First-principles data

## Si(100)-(2×1), with one H on each dimer atom, band of the N-C stretch of CH2 bonded to C and N (mixed with the rock of CH3 bonded to C; C-C stretch of CH3 bonded to C; the lower in wavenumber of 2 such; one mode per cell) at the reacting site after the step Si-H* + Hf(NEtMe)4 → Si-Hf(NEtMe)3* + HNEtMe, 1.2 nm² cell
PBEsol results
remark: the product may have lower forms
mean length of the bonds involved in the stretch: 1.452 Å

## amorphous In-Ga-Zn oxide (In:Ga:Zn = 4:2:3), In atom (neighbours O at 2.09, 2.11, 2.15, 2.17 and 2.23 Å; nearest metal Ga at 3.09 Å; 3.63 Å from the defect) at interstitial H (charge 0; as H on metal; nearest metals Zn at 1.7 Å, In at 2.4 Å, Zn at 3.0 Å, In at 3.2 Å and Zn at 3.2 Å)
HSE06 on r²SCAN geometries results
remark: a learned potential made the glass; the structure isn't a minimum in HSE06; this form is never the stable one in HSE06
local s spin magnetization inside the PAW sphere: -0.001 electrons
p-orbital spin population in the atom's PAW sphere: -0.001 electrons
net spin of d character in the atom's projector augmented-wave sphere: 0.001 electrons

## amorphous InGaZnO4 (cooled at 270 K/ps), O atom (bonded to 2 In and 2 Ga at 1.86 to 2.26 Å), defect-free, quenched sample 1
r2SCAN results
remark: such values missed their lab check; a learned potential made the glass; the sign means little, as η is near 1
¹⁷O C_Q: 2.36 MHz
electric-field-gradient (EFG) asymmetry η: 1

## an isolated pair of neutral Cl and W atoms, lowest electronic state found, classical scattering by the repulsive part of the potential, by centre-of-mass energy
scalar-relativistic ωB97M-V results
remark: not checked against measurements
cross section for momentum transfer at an energy of 100 eV: 4.14 Å²
cross section for momentum transfer at an energy of 300 eV: 2.57 Å²
cross section for momentum transfer at an energy of 1000 eV: 1.37 Å²
cross section for momentum transfer at an energy of 3000 eV: 0.705 Å²

## gas-phase reaction V(NH2)4 → V(NH2)3 + NH2
a collision-limit estimate on r²SCAN-D4//PBE0-D3(BJ) results
remark: not checked against measurements
log₁₀ of the upper-bound high-pressure-limit rate coefficient in s⁻¹ at 200 °C: -17.2
log₁₀ of the upper-bound high-pressure-limit rate coefficient in s⁻¹ at 300 °C: -10.8
log₁₀ of the upper-bound high-pressure-limit rate coefficient in s⁻¹ at 400 °C: -6.4

## hydroxylated anatase TiO2(001), with 4.7 terminal OH per nm², after replacing 1.6 OH per nm² by Cl, 1.28 nm² cell
r²SCAN+rVV10 results
mean net atomic charge (Bader) before modification, surface Ti that gains 1 added Cl neighbors: 2.32 e
mean atoms-in-molecules (AIM) Bader charge after the modification for surface Ti having 1 added Cl in its coordination shell: 2.26 e
mean Ti–O back-bond length before modification, for back bonds that stay intact, surface Ti bonded to 1 of the added Cl: 1.909 Å
⟨d(Ti–O)⟩ of the intact back bonds after modification for surface Ti bonded to 1 of the added Cl atoms: 1.907 Å

## W(NtBu)2(NMe2)2 adsorbed on bare Mo(110), coverage 0.65 per nm², intact
r²SCAN+rVV10 results
remark: partly dissociated, with a bond stretched by over 18%; at best metastable, as a reacted form is lower in r2SCAN+rVV10
shortest adsorbate–surface W–Mo distance: 2.67 Å
shortest adsorbate–surface N–Mo distance: 1.99 Å
largest change in W-N bond length on adsorption: 0.505 Å
largest change in C-N bond length on adsorption: 0.041 Å
largest change in C-H bond length on adsorption: 0.021 Å

## SiCl3N(CH3)2 adsorbed on Si-terminated tetragonal MoSi2(112)
rev-vdW-DF2 results
remark: this method missed its lab check
adsorption energy, with more negative values meaning stronger binding: -0.96 eV
E_f vs. CH4(g), NH3(g), SiH4(g), HCl(g) and H2(g): -2.05 eV

## Cu (111), bare, reaction Hf(NO3)4 → HfN4O12* (with its ring open) at a full inhibitor layer of butanethiol (bound by BuSH → C4H9S* + ½ H2; 6.1 per nm²), less one molecule per cell,, 1.48 nm² cell
optB88-vdW//r²SCAN+rVV10 results
remark: not checked against measurements; from a constrained structure, not a true saddle; the inhibitors move aside, over an unknown barrier; the top may be a constrained point on the way into the layer
energy of the transition state with respect to the separated reactants: 1.04 eV

## amorphous silicon nitride with 20 at.% incorporated H (SiN:H, simulated as Si44N62H26), reaction Si-N + HF → Si-F + H-N of one molecule with one Si-N bond, at one 1.78 Å bond picked for a low transition state, with the attacked Si bonded to 4 N, and the leaving N to 1 H and 2 Si at angles of 112° and 133° to the bond
r²SCAN+rVV10 results
remark: the glass is a bond-switching model; the highest of 2 saddles; the attacked bond doesn't fully break; a higher saddle may lie on the way
zero-point energy correction to the transition-state energy relative to the free gas and the empty glass: 0.11 eV

## anatase TiO2 with 2 Dy for Ti and 1 O vacancy in 12 formula units, lowest arrangement found, stress-free, space group P1, the ideal anatase cell's axes a ≤ b, single domain at 0 K and fixed strain
LDA results
remark: the same calculation in r2SCAN+rVV10 missed its lab check; the anatase cell is partly reconstructed
secant permittivity along b between ±1 MV/cm: 27.6
ΔP_b at 1 MV/cm (stiffer polarity): 2.34 μC/cm2
stored energy density at 1 MV/cm along the b axis for the stiffer field polarity: 1.16 J/cm³
electric-field-induced polarisation under 1 MV/cm in the more polarisable sense of the b axis: 2.36 μC/cm2
energy stored per unit volume in a 1 MV/cm field along the softer of the ±b directions: 1.18 J/cm³

## bare RuAl (110) substrate, surface Ru atom (bonded to H, 6 Al and 4 Ru, and to Si of the adsorbate; 0.1 Å above the adsorbate-free surface's top heavy atom; one of 2 alike) beside reacted SiH3(NMe2) (split into C2H7NSi (on Al and Ru) and 2 × H (on Ru)), coverage 1.00 per nm²
r²SCAN ΔSCF on r²SCAN+rVV10 geometries results
remark: its lab check passed, but had no case like this; its calibration, in a metal, may not carry over; other products may be lower
Ru 3d5/2 binding energy (referenced to the Fermi level, calibrated to one measured line): 278.94 eV

## a free-standing (001) film of 6 cation layers cut from polar orthorhombic (Pca21) HfO2, polar axis c, with 3 H2O taken up on each face and 1 × (H⁺ taken off on the positive face and H⁺ added on the negative face) per 26 Å² cell
r²SCAN+rVV10 results
remark: not checked against measurements
mean Bader charge of H2O bound to no cations (at the polarization's negative face): -0.02 e
d_avg(H2O–cation) for 1-coordinate H2O at the negative polar surface: 2.23 Å
average Bader charge of H2O coordinated to 1 cation on the negatively polarized surface: -0.02 e

## the reaction SiBr2Cl2* → SiBr2Cl* + Cl* on Si-terminated Mo5Si3(110)
rev-vdW-DF2 results
remark: not checked against measurements
reaction energy relative to isolated adsorbed species, without coadsorbate interactions: -1.69 eV

## c-boron nitride, N-site vacancy (V_N), charge +1
r2SCAN results
remark: such values missed their lab check
mean initial-state N 1s binding energy shift of 12 atoms at 2.5 Å from the defect centre, relative to the pristine crystal: 0.82 eV

## an isolated pair of neutral H and Hf atoms, lowest electronic state found, relative to the separate atoms
scalar-relativistic Hartree-Fock results
remark: not checked against measurements
E_int at R = 0.07 Å: 7911.7 eV
E_int at R = 0.1 Å: 4512.8 eV
E_int at R = 0.125 Å: 3097.7 eV
E_int at R = 0.15 Å: 2228.4 eV
E_int at R = 0.2 Å: 1245.9 eV
E_int at R = 0.25 Å: 752.8 eV